Simulation summary

When Pt segregated at the Σ5 (210)[001] symmetric tilt grain boundary in bcc Mo (Mo substitutional site, 1.0 Å off the boundary plane, 1 solute/0.89 nm²) is calculated with DFT (r2SCAN) (remark: this method missed its lab check), the solute binding energy relative to a substitutional site in bulk Mo, negative if bound is -1.13 eV.